Computed values

rhombohedral LAO, nitrogen-vacancy pair (N$_\text{O}$–V$_\text{O}$), most stable configuration of each charge state
functional: HSE06
remark: rough, as the host's stress is far from linear; the supercell may bias an open shell's anisotropy; not checked against measurements
slope of the formation energy with tensile biaxial strain in the (001) plane (charge 0): -13 meV/%
slope of the formation energy with tensile strain under uniaxial stress along [100] (charge 0, minimum over orientations): -61 meV/%
slope of the formation energy with tensile strain under uniaxial stress along [100] (charge 0, maximum over orientations): 48 meV/%

MgO (Fm-3m), Al on Mg's site next to N on O's site, in its lowest form at each charge
functional: DD-r2SCAN
remark: the supercell may bias an open shell's anisotropy; not checked against measurements
slope of the formation energy with tensile biaxial strain in the (001) plane (charge +1, Fermi level at the valence band top, minimum over orientations): 4 meV/%
slope of the formation energy with tensile biaxial strain in the (001) plane (charge +1, Fermi level at the valence band top, maximum over orientations): 12 meV/%
slope of the formation energy with tensile strain under uniaxial stress along [110] (charge +1, Fermi level at the valence band top, minimum over orientations): -31 meV/%
slope of the formation energy with tensile strain under uniaxial stress along [110] (charge +1, Fermi level at the valence band top, maximum over orientations): 35 meV/%

monoclinic ZrO2 (P21/c), Ge on Zr's site next to Ge on Zr's site, in its lowest form at each charge
functional: r2SCAN
remark: the supercell may bias an open shell's anisotropy; not checked against measurements
slope of the formation energy with tensile biaxial strain in the (001) plane (charge +1, Fermi level at the valence band top): 430 meV/%
slope of the formation energy with tensile strain under uniaxial stress along [100] (charge +1, Fermi level at the valence band top): 68 meV/%

alpha-aluminum oxide, carbon-yttrium pair (C$_\text{O}$–Y$_\text{Al}$), most stable configuration of each charge state
functional: r2SCAN
remark: the supercell may bias an open shell's anisotropy; not checked against measurements
slope of the formation energy with tensile biaxial strain in the (001) plane (charge 0): -531 meV/%
slope of the formation energy with tensile strain under uniaxial stress along [100] (charge 0, minimum over orientations): -223 meV/%
slope of the formation energy with tensile strain under uniaxial stress along [100] (charge 0, maximum over orientations): -155 meV/%

monoclinic HfO2 (P21/c), Sr on Hf's site next to Ti on Hf's site, in its lowest form at each charge
functional: r2SCAN
remark: the pair may not be bound; the supercell may bias an open shell's anisotropy; not checked against measurements
slope of the formation energy with tensile biaxial strain in the (001) plane (charge -3, Fermi level at the valence band top): -290 meV/%
slope of the formation energy with tensile strain under uniaxial stress along [100] (charge -3, Fermi level at the valence band top): -202 meV/%

rutile stannic oxide, tin-site iridium (Ir$_\text{Sn}$), most stable configuration of each charge state
functional: HSE06
remark: the supercell may bias an open shell's anisotropy; not checked against measurements
slope of the formation energy with tensile biaxial strain in the (001) plane (charge 0): 87 meV/%
slope of the formation energy with tensile strain under uniaxial stress along [100] (charge 0): 18 meV/%

zircon-type ZrSiO$_{4}$, lanthanum-yttrium pair (La$_\text{Zr}$–Y$_\text{Zr}$), most stable configuration of each charge state
functional: HSEsol
remark: the supercell may bias an open shell's anisotropy; not checked against measurements
slope of the formation energy with tensile biaxial strain in the (001) plane (charge +1, Fermi level at the valence band top): -430 meV/%
slope of the formation energy with tensile strain under uniaxial stress along [100] (charge +1, Fermi level at the valence band top, minimum over orientations): -226 meV/%
slope of the formation energy with tensile strain under uniaxial stress along [100] (charge +1, Fermi level at the valence band top, maximum over orientations): -181 meV/%

quartz (silicon dioxide) (P3$_{2}$21), carbon-gallium pair (C$_\text{O}$–Ga$_\text{Si}$), most stable configuration of each charge state
functional: r2SCAN
remark: the supercell may bias an open shell's anisotropy; not checked against measurements
slope of the formation energy with tensile biaxial strain in the (001) plane (charge -1, Fermi level at the valence band top): -93 meV/%
slope of the formation energy with tensile strain under uniaxial stress along [100] (charge -1, Fermi level at the valence band top, minimum over orientations): -79 meV/%
slope of the formation energy with tensile strain under uniaxial stress along [100] (charge -1, Fermi level at the valence band top, maximum over orientations): -4 meV/%

calcium fluoride (Fm$\bar{3}$m), lanthanum-oxygen pair (La$_\text{Ca}$–O$_\text{F}$), most stable configuration of each charge state
functional: DD-r2SCAN
remark: the supercell may bias an open shell's anisotropy; not checked against measurements
slope of the formation energy with tensile biaxial strain in the (001) plane (charge +1, Fermi level at the valence band top, minimum over orientations): -150 meV/%
slope of the formation energy with tensile biaxial strain in the (001) plane (charge +1, Fermi level at the valence band top, maximum over orientations): -87 meV/%
slope of the formation energy with tensile strain under uniaxial stress along [110] (charge +1, Fermi level at the valence band top, minimum over orientations): -42 meV/%
slope of the formation energy with tensile strain under uniaxial stress along [110] (charge +1, Fermi level at the valence band top, maximum over orientations): -24 meV/%

cubic scandia, magnesium-vacancy pair (Mg$_\text{Sc}$–V$_\text{Sc}$), most stable configuration of each charge state
functional: HSE06
remark: the supercell may bias an open shell's anisotropy; not checked against measurements
slope of the formation energy with tensile biaxial strain in the (001) plane (charge -1, Fermi level at the valence band top, minimum over orientations): -78 meV/%
slope of the formation energy with tensile biaxial strain in the (001) plane (charge -1, Fermi level at the valence band top, maximum over orientations): 28 meV/%
slope of the formation energy with tensile strain under uniaxial stress along [110] (charge -1, Fermi level at the valence band top, minimum over orientations): -67 meV/%
slope of the formation energy with tensile strain under uniaxial stress along [110] (charge -1, Fermi level at the valence band top, maximum over orientations): 88 meV/%

HZO (Pc), strontium-titanium pair (Sr$_\text{Hf}$–Ti$_\text{Hf}$), ordered phase of the alloy, minimum-energy defect configuration at each q
functional: r2SCAN
remark: the pair may not be bound; the supercell may bias an open shell's anisotropy; not checked against measurements
slope of the formation energy with tensile biaxial strain in the (001) plane (charge -3, Fermi level at the valence band top): -240 meV/%
slope of the formation energy with tensile strain under uniaxial stress along [100] (charge -3, Fermi level at the valence band top): -28 meV/%

hafnium orthosilicate (I4$_{1}$/amd), aluminum-silicon pair (Al$_\text{Si}$–Si$_\text{Hf}$), most stable configuration of each charge state
functional: r2SCAN
remark: the supercell may bias an open shell's anisotropy; not checked against measurements
slope of the formation energy with tensile biaxial strain in the (001) plane (charge -2, Fermi level at the valence band top): -56 meV/%
slope of the formation energy with tensile strain under uniaxial stress along [100] (charge -2, Fermi level at the valence band top, minimum over orientations): -61 meV/%
slope of the formation energy with tensile strain under uniaxial stress along [100] (charge -2, Fermi level at the valence band top, maximum over orientations): 8 meV/%